Calculated properties

rev-vdW-DF2 predicts that RhCl3(ad) → RhCl2(ad) + Cl(ad) on Al/Rh-terminated RhAl(110) precovered with C2H5 at 4.9 × 10¹⁴ cm⁻² (1.01 nm² cell) (remark: the layer rearranges into a higher form than its reference, and a lower one may exist; further bonds break past the saddle) has a Rh-Cl distance in the transition state (breaking bond) of 2.81 Å, a magnitude of the transition state's imaginary frequency (rigid slab) of 115 cm-1, a net Bader charge on the adsorbate in the transition state of -1.99 e and a zero-point correction to the forward barrier of -0.04 eV.